Computed values

1. MgAgLa₄HgSn (space group Pmmm, orthorhombic): HSE06 hybrid DFT aggregate shear-wave velocity V_S 1.727 km s⁻¹, elastic Debye temperature θ_D 184.5 K